We ran HSE06 on a carbon substitutional on aluminum in a-Al–Hf–O (25 at.% Al, 12.5 at.% Hf and 62.5 at.% O) (mean across sites) (remark: this method failed its lab check; a learned potential made the glass) and found that its effective correlation energy U_eff at q = 0 is -1.49 eV.